Computed values

compound & space group & functional & remark & heat of formation [eV/atom] & experiment \\
\hline
hexagonal ScFrTe$_{2}$ & P6$_{3}$/mmc & DFT-r2SCAN & - & -1.44 & - \\
Sc3ZnAl2 & P4/mmm & MACE-MPA-0 (machine-learned potential) & - & -0.43 & - \\
monoclinic Ni$_{2}$B (dinickel boride) & C2/m & DFT-HSE06 & - & -0.22 & Ni2B (tetragonal, I4/mcm): formation enthalpy = -63.8 kJ/mol (298 K) \\
tetragonal NiCaSi & P4/nmm & OFR2 & - & -0.58 & - \\
Sc3In3HfSe8 & R-3m & PET-OMAD-S+D3(BJ) (machine-learned potential) & - & -1.20 & - \\
monoclinic GaAgMgTe$_{3}$ & Cm & DFT-HSE06 & doubtful: it includes the strain energy of another functional's geometry & -0.59 & - \\
rhombohedral Mg$_{3}$RbCs$_{2}$H$_{9}$ & R$\bar{3}$m & r2SCAN+rVV10 & - & -0.36 & - \\
rhombohedral AlPt$_{3}$Zr$_{2}$ & R$\bar{3}$m & DFT-PBEsol & - & -0.99 & - \\
cubic BiMo$_{3}$ & Pm$\bar{3}$n & r2SCAN+rVV10 & - & 0.51 & - \\
trigonal Al$_{2}$Zn$_{2}$MgLa & P$\bar{3}$m1 & DFT-PBEsol & - & -0.31 & - \\
tetragonal ZnCoPtZr & I$\bar{4}$m2 & DFT-PBEsol & - & -0.54 & - \\
GaAlNAs & Pmn21 & vdW-DF-cx & - & -0.65 & - \\